Simulation summary

PBEsol predicts that (La, Sb) co-doped anatase TiO$_{2}$ (1 La_Ti + 1 Sb_Ti in 16 f.u.) (energetically most favorable arrangement found, stress-free cell (P1), referred to ideal anatase axes with a ≤ b, mechanically clamped single-domain response at 0 K) (remark: the same calculation in r2SCAN+rVV10 missed its lab check; functionals give different space groups; the cell is polar, so this may be a frozen ferroelectric's response) has a smallest eigenvalue of the static dielectric tensor of 23.9, a median eigenvalue of the static permittivity tensor ε$_{s}$ of 41.4 and a highest principal value of the static permittivity tensor of 61.6.
rev-vdW-DF2 predicts that an ordered monolayer of the carboxylic acid C3H6O2 (R-COOH → RCOO* + ½ H2, R = ethyl) on adsorbate-free RuAl(110) (packing density 5.32 molecules/nm², 2 per supercell) (remark: this kind of calculation missed its lab check; r2SCAN+rVV10's magnetism here may be an artefact) has a ML thickness (top atom of uncoated substrate to top atom of film, leaving out H) of 4.3 Å.
RPBE gives Hf at the coincidence-site interface formed by Ru(0001) and low (α) quartz SiO$_{2}$(0001) with O termination (area per solute 0.82 nm², supercell with 13:4 surface cells, rotation angle 13.9°, in-plane strains in SiO$_{2}$ of -0.9% and -0.9%) (remark: the same calculation in r2SCAN missed its lab check; an idealized interface, with no sites tried inside the SiO2; the fracture surfaces are metastable; the bare oxygen-rich face may have a lower form) a free-surface minus interface segregation energy per solute atom (Rice-Wang, negative = embrittling), with the solute on the Ru fracture surface of 2.40 eV.
r²SCAN predicts that Zn-site In neighboring the Zn vacancy in wurtzite ZnO (lowest-energy structure taken separately for each charge) (remark: not checked against measurements) has a V$_{rel}$ (q = -1, E$_{F}$ = VBM) of 3.1 Å³, a V$_{rel}$ (q = -1, E$_{F}$ = CBM) of 1.5 Å³, a sensitivity of the defect formation energy to biaxial tensile strain in the (001) plane, charge state -1, electron chemical potential at the VBM of -130 meV/% and a strain coefficient of the formation energy for uniaxial stress along [100], tension positive, charge state q = -1, E$_{F}$ = VBM of -34 meV/%.